Computed values

r²SCAN predicts that tI32-BaGe<sub>3</sub> has a second-order elastic constant C<sub>11</sub> of 93.1 GPa, a second-order elastic constant C<sub>12</sub> of 14.3 GPa, a second-order elastic constant C<sub>13</sub> of 24.9 GPa, a second-order elastic constant C<sub>33</sub> of 111 GPa, a second-order elastic constant C<sub>44</sub> of 32.3 GPa and a second-order elastic constant C<sub>66</sub> of 37.6 GPa.

r²SCAN+U gives monoclinic CoSr<sub>2</sub>F<sub>6</sub> (P2<sub>1</sub>/c) a second-order elastic constant C<sub>44</sub> of 31.7 GPa, a second-order elastic constant C<sub>55</sub> of 23.3 GPa, a second-order elastic constant C<sub>66</sub> of 33.2 GPa, a second-order elastic constant C<sub>15</sub> of 1.6 GPa, a second-order elastic constant C<sub>25</sub> of -0.9 GPa and a second-order elastic constant C<sub>35</sub> of 9.0 GPa.

r²SCAN gives tetragonal Ga<sub>4</sub>Sc<sub>4</sub>Y<sub>5</sub> (I4/m) a second-order elastic constant C<sub>16</sub> of 16.1 GPa.

r²SCAN gives cubic Al<sub>2</sub>MgS<sub>4</sub> (Fd-3m) a second-order elastic constant C<sub>11</sub> of 115 GPa, a second-order elastic constant C<sub>12</sub> of 73.6 GPa and a second-order elastic constant C<sub>44</sub> of 61.2 GPa.

r²SCAN+rVV10 gives triclinic VCl<sub>5</sub> (P-1) a second-order elastic constant C<sub>45</sub> of -0.8 GPa, a second-order elastic constant C<sub>46</sub> of -0.1 GPa and a second-order elastic constant C<sub>56</sub> of 0.2 GPa.

r²SCAN predicts that Mg3In8 (C2/m) has a second-order elastic constant C<sub>11</sub> of 56.7 GPa, a second-order elastic constant C<sub>12</sub> of 38.9 GPa, a second-order elastic constant C<sub>13</sub> of 40.9 GPa, a second-order elastic constant C<sub>22</sub> of 54.9 GPa, a second-order elastic constant C<sub>23</sub> of 38.8 GPa and a second-order elastic constant C<sub>33</sub> of 55.6 GPa.

r²SCAN predicts that tetragonal NiFeLaAs<sub>2</sub> (I-4m2) has a second-order elastic constant C<sub>11</sub> of 181 GPa, a second-order elastic constant C<sub>12</sub> of 59.4 GPa, a second-order elastic constant C<sub>13</sub> of 75.9 GPa, a second-order elastic constant C<sub>33</sub> of 97.7 GPa, a second-order elastic constant C<sub>44</sub> of 43.3 GPa and a second-order elastic constant C<sub>66</sub> of 44.5 GPa.

r²SCAN+U predicts that triclinic Fe<sub>3</sub>Ba<sub>2</sub>O<sub>8</sub> (P-1) has a second-order elastic constant C<sub>24</sub> of 24.1 GPa, a second-order elastic constant C<sub>25</sub> of -11.0 GPa, a second-order elastic constant C<sub>26</sub> of 21.0 GPa, a second-order elastic constant C<sub>34</sub> of 5.9 GPa, a second-order elastic constant C<sub>35</sub> of 4.4 GPa and a second-order elastic constant C<sub>36</sub> of -8.9 GPa.

r²SCAN gives orthorhombic BaOCNI (Pnma) a second-order elastic constant C<sub>44</sub> of 14.6 GPa, a second-order elastic constant C<sub>55</sub> of 13.4 GPa and a second-order elastic constant C<sub>66</sub> of 15.0 GPa.

r²SCAN predicts that BaLa4In5 (P4/mmm) has a second-order elastic constant C<sub>11</sub> of 53.9 GPa, a second-order elastic constant C<sub>12</sub> of 39.8 GPa, a second-order elastic constant C<sub>13</sub> of 38.5 GPa, a second-order elastic constant C<sub>33</sub> of 57.3 GPa, a second-order elastic constant C<sub>44</sub> of 33.9 GPa and a second-order elastic constant C<sub>66</sub> of 36.9 GPa.

r²SCAN+rVV10 gives monoclinic Y<sub>2</sub>Te (C2/m) a second-order elastic constant C<sub>11</sub> of 88.7 GPa, a second-order elastic constant C<sub>12</sub> of 43.6 GPa, a second-order elastic constant C<sub>13</sub> of 50.6 GPa, a second-order elastic constant C<sub>22</sub> of 111 GPa, a second-order elastic constant C<sub>23</sub> of 25.5 GPa and a second-order elastic constant C<sub>33</sub> of 84.4 GPa.

r²SCAN gives monoclinic Zn<sub>5</sub>AuZr<sub>4</sub> (C2/m) a second-order elastic constant C<sub>46</sub> of 13.3 GPa.

r²SCAN gives tetragonal Al<sub>2</sub>Cu<sub>2</sub>PtNiHf<sub>2</sub> (P-4m2) a second-order elastic constant C<sub>11</sub> of 231 GPa, a second-order elastic constant C<sub>12</sub> of 119 GPa, a second-order elastic constant C<sub>13</sub> of 150 GPa, a second-order elastic constant C<sub>33</sub> of 207 GPa, a second-order elastic constant C<sub>44</sub> of 61.4 GPa and a second-order elastic constant C<sub>66</sub> of 29.0 GPa.

r²SCAN predicts that orthorhombic In<sub>7</sub>La<sub>3</sub> (Cmmm) has a second-order elastic constant C<sub>44</sub> of 27.6 GPa, a second-order elastic constant C<sub>55</sub> of 37.5 GPa and a second-order elastic constant C<sub>66</sub> of 24.6 GPa.

r²SCAN predicts that tetragonal In<sub>5</sub>FeSc (P4/mmm) has a second-order elastic constant C<sub>11</sub> of 120 GPa, a second-order elastic constant C<sub>12</sub> of 29.9 GPa, a second-order elastic constant C<sub>13</sub> of 50.7 GPa, a second-order elastic constant C<sub>33</sub> of 114 GPa, a second-order elastic constant C<sub>44</sub> of 32.1 GPa and a second-order elastic constant C<sub>66</sub> of 32.3 GPa.

r²SCAN gives orthorhombic ZnY<sub>3</sub>C (Pnma) a second-order elastic constant C<sub>44</sub> of 36.3 GPa, a second-order elastic constant C<sub>55</sub> of 48.7 GPa and a second-order elastic constant C<sub>66</sub> of 54.6 GPa.

r²SCAN predicts that orthorhombic Al<sub>4</sub>CuRhSc<sub>2</sub> (Amm2) has a second-order elastic constant C<sub>44</sub> of 56.0 GPa, a second-order elastic constant C<sub>55</sub> of 75.3 GPa and a second-order elastic constant C<sub>66</sub> of 106 GPa.

r²SCAN predicts that monoclinic ordered ScHf<sub>0.5</sub>Ti<sub>0.5</sub>As<sub>2</sub> (P2/m) has a second-order elastic constant C<sub>46</sub> of 26.1 GPa.

r²SCAN predicts that rhombohedral Pd<sub>3</sub>Mg<sub>3</sub>Sc (R3m) has a second-order elastic constant C<sub>11</sub> of 130 GPa, a second-order elastic constant C<sub>12</sub> of 72.9 GPa, a second-order elastic constant C<sub>13</sub> of 59.7 GPa, a second-order elastic constant C<sub>33</sub> of 121 GPa, a second-order elastic constant C<sub>44</sub> of 22.7 GPa and a second-order elastic constant C<sub>14</sub> of 6.9 GPa.

r²SCAN predicts that Ba7IrAu3 (Cm) has a second-order elastic constant C<sub>44</sub> of 4.0 GPa, a second-order elastic constant C<sub>55</sub> of 10.7 GPa, a second-order elastic constant C<sub>66</sub> of 7.8 GPa, a second-order elastic constant C<sub>15</sub> of 2.1 GPa, a second-order elastic constant C<sub>25</sub> of -0.7 GPa and a second-order elastic constant C<sub>35</sub> of 4.4 GPa.

r²SCAN gives tetragonal ZnAu<sub>3</sub>Pd<sub>4</sub> (I4/mmm) a second-order elastic constant C<sub>11</sub> of 196 GPa, a second-order elastic constant C<sub>12</sub> of 121 GPa, a second-order elastic constant C<sub>13</sub> of 167 GPa, a second-order elastic constant C<sub>33</sub> of 181 GPa, a second-order elastic constant C<sub>44</sub> of 75.5 GPa and a second-order elastic constant C<sub>66</sub> of 27.8 GPa.

r²SCAN gives hexagonal Nb<sub>2</sub>TaB<sub>6</sub> (P6/mmm) a second-order elastic constant C<sub>11</sub> of 620 GPa, a second-order elastic constant C<sub>12</sub> of 126 GPa, a second-order elastic constant C<sub>13</sub> of 198 GPa, a second-order elastic constant C<sub>33</sub> of 448 GPa and a second-order elastic constant C<sub>44</sub> of 227 GPa.

r²SCAN gives orthorhombic Zn<sub>2</sub>Mg<sub>4</sub>Ca (Cmmm) a second-order elastic constant C<sub>44</sub> of 31.8 GPa, a second-order elastic constant C<sub>55</sub> of 39.1 GPa and a second-order elastic constant C<sub>66</sub> of 34.1 GPa.

r²SCAN predicts that hexagonal Cu<sub>2</sub>Pd<sub>3</sub>Ba (P6/mmm) has a second-order elastic constant C<sub>11</sub> of 155 GPa, a second-order elastic constant C<sub>12</sub> of 71.3 GPa, a second-order elastic constant C<sub>13</sub> of 77.9 GPa, a second-order elastic constant C<sub>33</sub> of 190 GPa and a second-order elastic constant C<sub>44</sub> of 47.5 GPa.

r²SCAN gives GeSi15 (P1) a second-order elastic constant C<sub>11</sub> of 194 GPa, a second-order elastic constant C<sub>12</sub> of 32.1 GPa, a second-order elastic constant C<sub>13</sub> of 60.4 GPa, a second-order elastic constant C<sub>22</sub> of 194 GPa, a second-order elastic constant C<sub>23</sub> of 60.4 GPa and a second-order elastic constant C<sub>33</sub> of 165 GPa.

r²SCAN gives Pd5Pt2 (C2/m) a second-order elastic constant C<sub>46</sub> of -2.2 GPa.

r²SCAN predicts that cubic BiAuPd<sub>2</sub> (Fm-3m) has a second-order elastic constant C<sub>11</sub> of 144 GPa, a second-order elastic constant C<sub>12</sub> of 127 GPa and a second-order elastic constant C<sub>44</sub> of 41.4 GPa.

r²SCAN+rVV10 predicts that tetragonal MnKP (P4/nmm) has a second-order elastic constant C<sub>11</sub> of 92.6 GPa, a second-order elastic constant C<sub>12</sub> of 5.1 GPa, a second-order elastic constant C<sub>13</sub> of 19.6 GPa, a second-order elastic constant C<sub>33</sub> of 46.6 GPa, a second-order elastic constant C<sub>44</sub> of 15.6 GPa and a second-order elastic constant C<sub>66</sub> of 38.3 GPa.

r²SCAN predicts that triclinic ordered AgCd<sub>0.5</sub>Zn<sub>1.5</sub>GaS<sub>4</sub> (P1) has a second-order elastic constant C<sub>24</sub> of 0.4 GPa, a second-order elastic constant C<sub>25</sub> of -0.2 GPa, a second-order elastic constant C<sub>26</sub> of 0.4 GPa, a second-order elastic constant C<sub>34</sub> of -0.2 GPa, a second-order elastic constant C<sub>35</sub> of -0.1 GPa and a second-order elastic constant C<sub>36</sub> of 0.2 GPa.

r²SCAN+rVV10 predicts that monoclinic C<sub>10</sub>H<sub>8</sub>O<sub>2</sub> (P2<sub>1</sub>) has a second-order elastic constant C<sub>44</sub> of 11.0 GPa, a second-order elastic constant C<sub>55</sub> of 8.8 GPa, a second-order elastic constant C<sub>66</sub> of 6.7 GPa, a second-order elastic constant C<sub>15</sub> of -0.2 GPa, a second-order elastic constant C<sub>25</sub> of -2.5 GPa and a second-order elastic constant C<sub>35</sub> of -3.2 GPa.

r²SCAN predicts that La2Sb2O7 (P1) has a second-order elastic constant C<sub>24</sub> of -5.4 GPa, a second-order elastic constant C<sub>25</sub> of -5.7 GPa, a second-order elastic constant C<sub>26</sub> of -5.8 GPa, a second-order elastic constant C<sub>34</sub> of 2.9 GPa, a second-order elastic constant C<sub>35</sub> of -0.5 GPa and a second-order elastic constant C<sub>36</sub> of 1.5 GPa.

r²SCAN gives monoclinic CuTa<sub>5</sub> (C2/m) a second-order elastic constant C<sub>46</sub> of -0.1 GPa.